{"compound": "Zr2SSeTe2", "space_group": "R3m", "method": "rVV10", "formation energy [eV per atom]": -1.0}
{"compound": "CoFI", "space_group": "P21/m", "method": "HSE", "remark": "doubtful: it includes the strain energy of another functional's geometry", "formation energy [eV per atom]": -1.6}
{"compound": "Zn3MgS2Se2", "space_group": "Amm2", "method": "OFR2", "formation energy [eV per atom]": -1.0}
{"compound": "Cd2SPo", "space_group": "I-42d", "method": "rVV10", "formation energy [eV per atom]": -0.4}